Calculated properties

r2SCAN on HSE06 geometries run on c-BN, Cr substitutional on B, charge +1, spin 1, about Td symmetry, nucleus: B with 4 N at 1.55 to 1.57 Å, 4.44 Å from the atom with the most spin, mean of 12 alike finished: quadrupole coupling eQVzz/h of ¹¹B = -0.17 MHz, net spin on the atom (in its Voronoi cell) = 0.000 electrons